HSE06 gives Pt on Si's site next to interstitial C in diamond cubic Si (space group Fd-3m) (charge -1, spin 1/2, about Cs symmetry, nucleus: Si with 4 Si at 2.34 to 2.36 Å, 3.24 Å from the atom with the most spin, mean of 2 alike) (remark: the isotropic part lacks core polarization) a smallest-magnitude principal value of the ²⁹Si hyperfine tensor of -34.3 MHz, a middle principal silicon-29 HFC value by magnitude of -35.3 MHz and a largest-magnitude principal component of A(²⁹Si) of -46.7 MHz.